{"compound": "erbium oxyselenide (Er₂O₂Se)", "space_group": "P3̄m1, no. 164", "method": "DFT (PBEsol)", "length of lattice vector a [Å]": 3.742, "c [Å]": 6.813, "crystal density [g/cc]": 8.954, "mean NN distance [Å]": 2.372, "minimum atomic pair distance r_min [Å]": 2.229, "measured": "a = 3.792, c = 6.743 Å (hexagonal La2O3 type)"}
{"compound": "hexagonal zinc metatitanate", "system": "Mg_Ti center, 1 out of 8", "method": "r2SCAN meta-GGA", "length of lattice vector a [Å]": 5.077, "c [Å]": 13.84, "mean distance between the dopant and its 6 nearest neighbours [Å]": 2.084, "relative change in mean atomic volume [%]": -0.053}